Calculated properties

Ga3AlIn2N6 (P31m), +1.5% uniaxial strain along [1-100]
functional: GFN1-xTB (tight binding)
mean atomic volume: 14.2 Å3/atom